Computed values

With EAM (force field), we obtain for a Ti2Cu3Al(100) slab (space group Cmmm, #65) (slab thickness = 8.3 Å) a surface energy per unit area of 1.43 J m-2. With r²SCAN+rVV10, we obtain for Fe substituting for Sn in Sr2SnO4 (space group Cmce) (1 in 4) a cell spin magnetic moment of 4 μB and a max. atomic spin moment m_s of 3.309 μB. Calculations on Sc5HfN6 (space group C2/m) with PET-OMat-S (machine-learned potential) yield a formation energy from the elements of -2.01 eV per atom. With r²SCAN+SOC, we obtain for a neutral V_{Rh} center in La2RhSi3 (space group P6/mmm, #191) (vs. pure elements, 24 atoms/cell) an energy of formation of 2.24 eV. Calculations on a (11-20) slab of InGaTe (roughly 8 angstroms thick) with LDA yield a vacuum work function of 4.17 eV. Calculations on a Sn_{Sb} center (site 1 of 4) in In3Ga2PSb4 (space group Imm2, #44) (1 of 12 replaced) with r2SCAN yield a density of electronic states g(E) within roughly 0.4 eV on either side of the Fermi level of 0.184 states/eV per atom. Calculations on a Cl_{B} center in Nb3Ru5B2 (space group P4/mbm, #127) (1 of 8 replaced) with PBEsol yield a density of electronic states g(E) within roughly 0.4 eV on either side of the Fermi level of 0.454 states/eV per atom. With HSE06, we obtain for a NiGeO3(0001) slab (space group R-3, #148) (slab thickness = 9.1 Å) a max. atomic spin moment m_s of 1.743 μB. With PBEsol, we obtain for BaZn2Bi2 (space group P-3m1, #164) an atomic volume of 30.1 Å3/atom. Calculations on a neutral Li_{i} center in CsClF6 (space group R-3, #148) (24-atom supercell) with PBEsol yield a cell spin magnetic moment of 1 μB and a max. atomic spin moment m_s of 0.336 μB. With PBEsol+DMFT, we obtain for Fe2CoSnN (space group P4/mmm, #123) a largest paramagnetic-state d-shell local moment at long times of 1.360 μB and a largest instantaneous d-shell moment m_inst of 2.116 μB. With r2SCAN, we obtain for a PdPtAs4(001) slab (space group P21/c, #14) (slab thickness = 6.0 Å) a mean distance to the closest neighbouring atom of 2.404 Å, a z_max − z_min of the slab's atomic positions of 4.212 Å and a closest atom–atom distance of 2.388 Å. Calculations on Al substituting for Ge in stannite Cu2CdGeSe4 (space group I-42m) (1 in 4) with HSE06 yield a computed highest occupied to lowest unoccupied eigenvalue gap of 0.000 eV. Calculations on a neutral Al_{Zn} center in Mg6ZnAl (space group P-6m2, #187) (vs. pure elements, 48 atoms/cell) with MACE-MPA-0 (machine-learned potential) yield an energy of formation of 0.16 eV. Calculations on W2TiMoTe8 (space group P3m1, #156) with r2SCAN yield a density of electronic states g(E) within roughly 0.4 eV on either side of the Fermi level of 0.225 states/eV per atom. Calculations on Sn2Si5 (space group C2/m, #12) with r²SCAN+rVV10 yield a formation energy from the elements of 0.11 eV per atom. With HISS, we obtain for an Y5CuGa4(110) slab (space group P4/mmm, #123) (slab thickness = 7.4 Å) a computed energy band gap of 0.00 eV. With r2SCAN, we obtain for RbCdSbCl6 (space group P312, #149) a Voigt–Reuss–Hill shear modulus of 5.12 GPa, a Young's modulus (Voigt–Reuss–Hill average) of 13.80 GPa, a single-crystal elastic constant C11 of 30.09 GPa, a single-crystal elastic constant C12 of 19.30 GPa, a single-crystal elastic constant C13 of 11.51 GPa and a single-crystal elastic constant C33 of 12.57 GPa. Calculations on a neutral Cu_{Al} center in CuAlGe (space group F-43m, #216) (24-atom supercell) with r2SCAN yield an avg. 1NN radial relaxation around the defect (+ outward, − inward) of 0.012 Å and a largest atomic shift in the host crystal of 0.040 Å. With PBEsol, we obtain for CsCdVCl6 (space group P312, #149) (remark: doubtful) a computed max. energy gap near E_F of 1.627 eV. Calculations on a Rb2PdP2(100) slab (space group Cmcm, #63) (slab thickness = 6.5 Å) with r2SCAN yield an ionization energy of 1.24 eV. Calculations on an Y2PdGe2(100) slab (space group P4/mbm, #127) (slab thickness = 13.5 Å) with HSE06 yield a vacuum work function of 3.24 eV. With HSE12s+SOC, we obtain for LaRhNiSnSb (space group P4/nmm, #129) (remark: doubtful) a density of electronic states g(E) within roughly 0.2 eV on either side of the Fermi level of 0.477 states/eV per atom. Calculations on a Cs2AuH5(100) slab (space group I4mm, #107) (slab thickness = 15.5 Å) with PBEsol yield a surface energy per unit area of 0.15 J m-2. Calculations on Au2ZnAt4 (space group I-42m, #121) with TASK yield a direction-averaged hole mass m_h (harmonic mean) of 0.267 m₀. Calculations on a P_{O} center (site 2 of 2) in Ba3Fe2O5Te (space group P4/mmm, #123) (1 of 15 replaced) with r²SCAN+rVV10 (remark: not the ground state) yield a cell spin magnetic moment of 28.45 μB and a max. atomic spin moment m_s of 3.884 μB. With HSE06, we obtain for Al substituting for Ga (site 2 of 3) in In2Ga5Sb7 (space group I-4m2) (1 in 10) a computed max. energy gap near E_F of 0.562 eV and a computed highest occupied to lowest unoccupied eigenvalue gap of 0.562 eV. Calculations on La2IrNi4Sb3 (space group P-4m2) with HSE06 yield a formation energy from the elements of -0.66 eV per atom. With r²SCAN+rVV10, we obtain for Sc8C2N3 (space group C2/m, #12) (remark: doubtful: the average over energy may be far from the value at the Fermi level itself, and can even change the other way) a density of electronic states g(E) within roughly 0.4 eV on either side of the Fermi level of 0.407 states/eV per atom. Calculations on NiTeO2 (space group R-3m) with PBEsol+DMFT yield a largest paramagnetic-state d-shell local moment at long times of 1.850 μB and a largest instantaneous d-shell moment m_inst of 1.893 μB. Calculations on Ag2Au2AsP3O8 (space group Pm, #6) with r²SCAN+D3(BJ) yield an average bond length from P to its 3 closest atoms of 1.629 Å and an average bond length from As to its 3 closest atoms of 1.764 Å. Calculations on LiTlZnSe2 (space group P3m1) with r²SCAN+rVV10 yield a lattice parameter along the a axis of 4.138 Å and a c of 7.908 Å.